{"formula": "EuGdSe2", "sg": "R-3m", "case": "151Eu Mössbauer spectrum", "xc": "r²SCAN+rVV10", "Eu IS vs. EuF3 [mm/s]": -11.1, "e²qQ for Eu [mm/s]": -1.47, "electric field gradient Vzz at Eu [×10²¹ V/m²]": -1.17, "asymmetry parameter of the electric field gradient at Eu": 0.00}
{"formula": "EuFe4Sb12", "sg": "Im-3", "case": "151Eu Mössbauer spectrum", "xc": "r2SCAN", "Eu IS vs. EuF3 [mm/s]": -11.4, "e²qQ for Eu [mm/s]": 0.00}
{"formula": "Eu2(C2O4)(HPO3)2·4H2O", "sg": "P-1", "case": "151Eu Mössbauer spectrum", "xc": "r2SCAN", "Eu IS vs. EuF3 [mm/s]": 1.4}
{"formula": "Y3EuS6", "sg": "P2_1/m", "case": "151Eu Mössbauer spectrum", "xc": "r2SCAN", "Eu IS vs. EuF3 [mm/s]": -5.1}
{"formula": "EuCuTeF", "sg": "P4/nmm", "case": "151Eu Mössbauer spectrum", "xc": "r2SCAN", "Eu IS vs. EuF3 [mm/s]": -13.9, "e²qQ for Eu [mm/s]": 6.84, "electric field gradient Vzz at Eu [×10²¹ V/m²]": 5.44, "asymmetry parameter of the electric field gradient at Eu": 0.00}
{"formula": "ZrEuSe3", "sg": "Pnma", "case": "151Eu Mössbauer spectrum", "xc": "r2SCAN", "Eu IS vs. EuF3 [mm/s]": -12.0, "e²qQ for Eu [mm/s]": -4.34, "electric field gradient Vzz at Eu [×10²¹ V/m²]": -3.46, "asymmetry parameter of the electric field gradient at Eu": 0.30}
{"formula": "TlEuC2O6", "sg": "C2/c", "case": "151Eu Mössbauer spectrum", "xc": "r2SCAN", "Eu IS vs. EuF3 [mm/s]": -0.3}
{"formula": "Bi3EuO4Cl4", "sg": "Pmm2", "case": "151Eu Mössbauer spectrum", "xc": "r²SCAN+rVV10", "Eu IS vs. EuF3 [mm/s]": 0.5}
{"formula": "Pt2EuAs2", "sg": "P4/nmm", "case": "151Eu Mössbauer spectrum", "xc": "r2SCAN", "Eu IS vs. EuF3 [mm/s]": -10.6, "e²qQ for Eu [mm/s]": -1.80, "electric field gradient Vzz at Eu [×10²¹ V/m²]": -1.43, "asymmetry parameter of the electric field gradient at Eu": 0.06}
{"formula": "Cs3EuAs2O8", "sg": "P2_1/m", "case": "151Eu Mössbauer spectrum", "xc": "r2SCAN", "Eu IS vs. EuF3 [mm/s]": 0.9}
{"formula": "CeEu3O6", "sg": "R-3", "case": "151Eu Mössbauer spectrum", "xc": "r2SCAN", "Eu IS vs. EuF3 [mm/s]": -2.6}
{"formula": "TaEuBa2O6", "sg": "R-3", "case": "151Eu Mössbauer spectrum", "xc": "r2SCAN", "Eu IS vs. EuF3 [mm/s]": 2.7}